1. α-PbO2-type GeO2: DFT (r2SCAN) ΔEf -1.78 eV atom⁻¹ [experiment: GeO2 (hexagonal, P3121): formation enthalpy = -1.904 eV/atom (298 K)]
2. Pt2ZnAl in I4/mmm, no spin: DFT (r2SCAN) ΔEf -0.85 eV atom⁻¹